With r²SCAN+rVV10, we obtain for cubic ZnGa2O4 (100)/fcc Pd (100) (remark: this method missed its lab check) a static permittivity of the film's bulk crystal along the normal of 10.5 and an electronic permittivity of the film's bulk crystal along the normal of 3.87.

Calculations on rhombohedral LaAlO3 (10-14) (distorted by relaxation)/fluorite-type NiSi2 (110) with r²SCAN+rVV10 (remark: this method missed its lab check) yield a static permittivity of the film's bulk crystal along the normal of 26.4 and an electronic permittivity of the film's bulk crystal along the normal of 4.42.

Calculations on orthorhombic Si2CN4 (100)/fcc Pt (111) with r²SCAN+rVV10 (remark: this method missed its lab check) yield a static permittivity of the film's bulk crystal along the normal of 5.17 and an electronic permittivity of the film's bulk crystal along the normal of 2.85.

Calculations on cubic BaZrO3 (100)/hexagonal Ru (10-10) with r²SCAN+rVV10 (remark: this method missed its lab check) yield a static permittivity of the film's bulk crystal along the normal of 50.1 and an electronic permittivity of the film's bulk crystal along the normal of 4.51.